Computed values

[r2SCAN] Ti2TaNbNi2Al10 (I4/mmm): v_t (polycrystal) = 3.982 km s⁻¹, Debye temperature from elastic constants = 531.5 K
[GLLB-SC] AlGa7Se5Te3 (P3m1), pressurized to 8 GPa: theoretical min. direct gap = 1.250 eV
[PBEsol] Hf2GeSiO8 (P2/m): theoretical min. direct gap = 1.735 eV
[r2SCAN] Au2Nb (P6/mmm), +3% (0001) biaxial strain (remark: doubtful): DOS near E_F (about ±0.2 eV) = 0.295 states/eV per atom, ⟨v_F⟩ = 5.584 10⁵ m/s
[HLE16] HInO3Se (P-1), at the lattice parameters of InSeO3F: theoretical VBM–CBM gap = 3.02 eV
[r2SCAN] Ca2MgTe3 (Immm) (remark: doubtful): electron band mass = 0.38 mₑ
[MS-B86bl] O6Sc3Y (R-3): E_form = -3.40 eV per atom
[r2SCAN] MnRu3 (Pmmn), -2.4% biaxial strain in the (001) plane: volume = 12.4 Å³/atom
[r2SCAN] pyrite-type lead(IV) oxide, [111] axis strained uniaxially by +3%: unit cell dimension a = 5.403 Å, density ρ = 10.08 g/cc, mean nearest-neighbor separation = 2.190 Å, shortest Pb nearest-neighbour distance = 2.178 Å, maximum first-shell bond length around lead = 2.246 Å, mean strain normal to the load axis = -0.814 % [experimental value: unstrained PbO2 (plattnerite, P42/mnm): density = 9.375 g/cm³ (given as specific gravity)]
[HSE06] Al5As4InP2 (P3m1), pressurized to 2 GPa: ΔV/V_0 = -2.435 %
[vdW-DF-cx] Mg4SSe3 (Amm2): hole effective mass (harmonic mean over directions) = 0.564 mₑ
[PET-OMat-S (machine-learned potential)] NNbZr3 (Pm-3m): Hill shear modulus = 62.26 GPa, isotropic Young's modulus in the Voigt–Reuss–Hill (VRH) scheme = 164.5 GPa, C11 = 218.7 GPa, C12 = 120.1 GPa, C44 = 72.77 GPa, Hill-averaged Poisson ratio = 0.321
[HSE06] Cu2LuO2ScSe2 (P4mm), [110] axis strained uniaxially by -3%: theoretical min. direct gap = 2.373 eV, median ħω of optical transitions = 6.414 eV
[SevenNet-l3i5 (machine-learned potential)] BaCa3Sn2Sb4 (C2), at 2 GPa: volume = 30.3 Å³/atom
[LMBJ] AgGaHg2S2Se2 (Cm), at the lattice parameters of AgCd2GaS2Se2: theoretical min. direct gap = 0.777 eV
[PBEsol] NbSn2 (P6_422): DOS near E_F (about ±0.2 eV) = 0.572 states/eV per atom